DFT results

formula & system & method & remark & result \\
\hline
La_Si close to the SiO₂–Si₃N₄ interface & distance to interface 2 = 1.8 Å, in a-SiO₂, nearest neighbors 1 × N, 3 × O & DFT-HSE06 & one site in one model; this method missed its lab check & transition level above valence band of amorphous Si3N4 (0/-1) 0.41 eV; transition level below conduction band of amorphous Si3N4 (0/-1) 4.03 eV; transition level above valence band of amorphous SiO2 (0/-1) 2.75 eV; transition level below conduction band of amorphous SiO2 (0/-1) 4.72 eV \\
amorphous In-Zn mixed oxide with a molar In-to-Zn ratio of 1:5 & O atom (bonded to 1 In and 2 Zn at 1.94 to 2.14 Å), pristine, quenched model 5 & r²SCAN with semicore states & such values missed their lab check; a learned potential made the glass & quadrupole coupling C_Q of ¹⁷O 3.89 MHz \\
single cobalt adatom at a close-packed step of Mo(110) & - & RPBE & the same calculation in r2SCAN+rVV10 missed its lab check on metal adatoms; functionals disagree on its spin & adsorption energy at the step's foot, from the free atom (negative if bound) -4.276 eV \\
adsorbed CH₃CCH → adsorbed CH₃CC + adsorbed H on η2-CuAl(001) with Al/Cu termination, lattice axes labelled so that b < c < a & - & harmonic transition-state theory on rev-vdW-DF2 & this method missed its lab check on barriers & log10 of the forward rate constant in s⁻¹ (200 °C) -2.3; log10 of the forward rate constant in s⁻¹ (300 °C) 0.4; log10 of the forward rate constant in s⁻¹ (400 °C) 2.3; log10 of the backward rate constant in s⁻¹ (300 °C, per site at unit coverages) 5.3; log10 of the reaction probability per collision from the gas (300 °C) -0.3 \\